Simulation summary

N occupying the oxygen site in amorphous 4:1:1 In-Ga-Zn oxide, O site coordinated by one Ga (1.98 Å), one Zn (2.05 Å) and two In (2.11, 2.21 Å) in the pristine host | HISS (remark: a learned potential made the glass; not checked against measurements, and a related check on crystals missed; a single hole may be bound too weakly; one site in one model; may include the glass's own relaxation; includes a lasting rearrangement of the glass) | (+/0) defect level below the bottom of the conduction band 0.42 eV | (+/0) defect level above the top of the valence band 2.79 eV
F-for-O substitution in amorphous Ga-Zn oxide with 5 Ga to every 1 Zn, O site originally coordinated by three Ga atoms at 1.84, 1.92 and 1.96 Å | HSE06 (remark: a learned potential made the glass; not checked against measurements; one site in one model) | (+/-) defect level below the bottom of the conduction band -0.44 eV